DFT results

With r²SCAN, we obtain for orthorhombic Fe11CrLa (Imm2) a number of electrons in occupied 5d states per La atom of 2.7, an occupied La 5d band center relative to the Fermi level of -2.55 eV, a number of electrons in occupied 4f states per La atom of 0.2, an occupied La 4f band center relative to the Fermi level of -1.64 eV, a number of electrons in occupied 3d states per Cr atom of 4.9 and an occupied Cr 3d band center relative to the Fermi level of -2.95 eV.
Calculations on monoclinic Ac2YCs3S6 (C2/m) with r2SCAN+rVV10 yield a number of electrons in occupied 5p states per Cs atom of 5.9, a normalized first moment of the occupied Cs 5p projected density of states about the VBM of -7.58 eV, a number of electrons in occupied 4d states per Y atom of 1.7, a number of electrons in occupied 6d states per Ac atom of 1.7, a number of electrons in occupied 5f states per Ac atom of 0.5 and a normalized first moment of the occupied Ac 5f projected density of states about the VBM of -2.01 eV.
With r2SCAN+rVV10, we obtain for orthorhombic Bi2Mg2La (Cmcm) a number of electrons in occupied 5d states per La atom of 2.3, a number of electrons in occupied 4f states per La atom of 0.2, an occupied La 4f band center relative to the Fermi level of -1.59 eV, a number of electrons in occupied 6s states per Bi atom of 1.7, an occupied Bi 6s band center relative to the Fermi level of -11.09 eV and a number of electrons in occupied 6p states per Bi atom of 3.7.
Calculations on monoclinic V3P4S12 (C2) with r2SCAN+rVV10 yield a number of electrons in occupied 3d states per V atom of 3.7, an occupied V 3d band center relative to the Fermi level of -1.63 eV, a number of electrons in occupied 3p states per P atom of 2.9, a number of electrons in occupied 3p states per S atom of 4.5 and an occupied S 3p band center relative to the Fermi level of -3.52 eV.
Calculations on YScI6 (C2) with r2SCAN+rVV10 yield a number of electrons in occupied 4d states per Y atom of 1.8, a number of electrons in occupied 3d states per Sc atom of 1.6, a number of electrons in occupied 5p states per I atom of 5.3 and a normalized first moment of the occupied I 5p projected density of states about the VBM of -1.54 eV.
Calculations on FeCoGa2 (I4/mmm) with r²SCAN yield a number of electrons in occupied 4p states per Ga atom of 2.4 and an occupied Ga 4p band center relative to the Fermi level of -4.69 eV.
Calculations on tetragonal Ga3La5 (I4/mcm) with r²SCAN yield a number of electrons in occupied 5d states per La atom of 2.1, an occupied La 5d band center relative to the Fermi level of -1.39 eV, a number of electrons in occupied 4f states per La atom of 0.1, an occupied La 4f band center relative to the Fermi level of -0.86 eV, a number of electrons in occupied 4s states per Ga atom of 1.2 and an occupied Ga 4s band center relative to the Fermi level of -5.72 eV.
With r²SCAN, we obtain for monoclinic SnPtLa4 (P21/m) a number of electrons in occupied 5s states per Sn atom of 1.4, an occupied Sn 5s band center relative to the Fermi level of -7.03 eV, a number of electrons in occupied 5p states per Sn atom of 3.0 and an occupied Sn 5p band center relative to the Fermi level of -1.67 eV.
Calculations on Y2Rh (C2/m) with r²SCAN yield a number of electrons in occupied 4d states per Y atom of 1.9, an occupied Y 4d band center relative to the Fermi level of -1.77 eV, a number of electrons in occupied 4d states per Rh atom of 8.4 and an occupied Rh 4d band center relative to the Fermi level of -2.55 eV.
Calculations on trigonal V2SnTl3F9 (P-3m1) with r2SCAN+U yield a number of electrons in occupied 6s states per Tl atom of 1.9, a normalized first moment of the occupied Tl 6s projected density of states about the VBM of -5.46 eV, a number of electrons in occupied 6p states per Tl atom of 0.5, a normalized first moment of the occupied Tl 6p projected density of states about the VBM of -6.20 eV, a number of electrons in occupied 5s states per Sn atom of 1.8 and a normalized first moment of the occupied Sn 5s projected density of states about the VBM of -5.19 eV.
Calculations on rhombohedral AuMnTe2 (R-3m) with r2SCAN+rVV10 yield a number of electrons in occupied 3d states per Mn atom of 5.4, an occupied Mn 3d band center relative to the Fermi level of -3.46 eV, a number of electrons in occupied 5d states per Au atom of 9.7, an occupied Au 5d band center relative to the Fermi level of -3.35 eV, a number of electrons in occupied 5s states per Te atom of 1.8 and an occupied Te 5s band center relative to the Fermi level of -11.57 eV.
With r²SCAN, we obtain for monoclinic Au5Ag2La5 (C2/m) a number of electrons in occupied 5d states per La atom of 2.2, an occupied La 5d band center relative to the Fermi level of -2.32 eV, a number of electrons in occupied 4f states per La atom of 0.2, an occupied La 4f band center relative to the Fermi level of -2.24 eV, a number of electrons in occupied 4d states per Ag atom of 9.7 and an occupied Ag 4d band center relative to the Fermi level of -5.43 eV.